{"compound": "ZrAg₂", "space_group": "No. 139", "system": "using the YAg₂ cell parameters", "method": "optB88-vdW", "remark": "without LO-TO splitting", "maximum zone-center phonon frequency (no LO-TO splitting) [cm⁻¹]": 144}
{"compound": "InAl2N3", "space_group": "I-4m2", "system": "+1% biaxial strain in the (001) plane, other dimensions held", "method": "TASK", "calculated minimum direct band gap [eV]": 2.689}
{"compound": "FrBe₂BO₃F₂", "space_group": "No. 155", "system": "+2% biaxial strain in (0001), no Poisson relaxation", "method": "PET-MAD-S 1.6+D3(BJ) (machine-learned potential)", "strain-induced change in total energy [meV/atom]": 8.238, "mean in-plane stress σ∥ (positive = tensile) [GPa]": 4.522}
{"compound": "AlB2N3", "space_group": "I-4m2", "system": "+0.5% biaxial strain in the (001) plane", "method": "PBEsol", "calculated bandgap [eV]": 3.08}